Computed values

When B at the Si position (B_{Si}) in CdSiN2 (space group I-42d) (1 in 8) is calculated with LDA (remark: doubtful: the moment doesn't fit the electron count, so bands are partly filled on this k-mesh), the total magnetization of the cell is 0.648 μ_B and the largest atomic spin magnetic moment is 0.060 μ_B. When a neutral Mn-on-Pd antisite in MnPdO4 (space group P21/c) (36-atom cell) is calculated with LC-ωPBE, the total magnetization of the cell is 3 μ_B and the largest atomic spin magnetic moment is 2.868 μ_B. When Sr at the Sc position (Sr_{Sc}) in thortveitite (Sc2Si2O7) (1 in 6) is calculated with r²SCAN, the total magnetization of the cell is 1 μ_B and the largest atomic spin magnetic moment is 0.232 μ_B. When Te at the Sb position (Te_{Sb}) in BaMg2Sb2 (space group C2/c) (1 in 16) is calculated with PBEsol (remark: doubtful), the total magnetization of the cell is 1 μ_B. When W at the Zr position (W_{Zr}) in scheelite-type ZrGeO4 (1 in 4) is calculated with PBEsol (remark: doubtful: the run may have ended in a false, metastable or unconverged electronic or spin state), the total magnetization of the cell is 2 μ_B and the largest atomic spin magnetic moment is 1.109 μ_B. We ran HLE17 on Fe at the Ni position (Fe_{Ni}) in SrNi2F6 (space group P-31m) (1 in 6) and found that its total magnetization of the cell is 14 μ_B and its largest atomic spin magnetic moment is 3.717 μ_B. When As at the Te position (As_{Te}) (next to 4 Hg) in Hg4Zn2Se3Te3 (space group Pm) (1 in 6) is calculated with PBEsol (remark: doubtful), the total magnetization of the cell is 0.410 μ_B and the largest atomic spin magnetic moment is 0.072 μ_B. When Sn at the As position (Sn_{As}) in ordered GaP0.5As0.25Sb0.25 (space group P2221) (1 in 4) is calculated with r2SCAN+D3(BJ) (remark: doubtful), the total magnetization of the cell is 0.224 μ_B and the largest atomic spin magnetic moment is 0.037 μ_B.